Simulation summary

Q: What does r2SCAN give for the (20-23) facet of Dy-Fe-Be compound DyFe₄Be (space group P6/mmm)?
A: The specific surface energy is 2.1 J/m^2.

Q: What does r²SCAN+rVV10 give for the (2 1 0) facet of MgCd₄S₅ (magnesium cadmium sulfide) (space group I-4)?
A: The specific surface energy is 0.6 J/m^2.

Q: What does r2SCAN give for a Ni₆GeSb(10-10) slab (space group P-6m2) (without spin polarization)?
A: The specific surface energy is 1.4 J/m^2.

Task: estimate the r2SCAN result for a Hg₄Te₃S(1 1 4) slab (space group P-4m2).
Answer: specific surface energy 0.1 J/m^2

Task: estimate the PBEsol result for the (0 0 1) facet of Ti₂CuSb₃ (titanium copper antimonide) (space group P-4m2).
Answer: specific surface energy 0.8 J/m^2

Q: What does r2SCAN give for the (0001) surface of Ag3Al (space group P63/mmc)?
A: The specific surface energy is 1.0 J/m^2.

Q: What does r2SCAN give for the (1 3 2) facet of In₂AlP₃ (indium aluminum phosphide) (space group Imm2)?
A: The specific surface energy is 0.8 J/m^2.

Task: estimate the r²SCAN+rVV10 result for a hexagonal HoInO₃(21-30) slab.
Answer: specific surface energy 1.3 J/m^2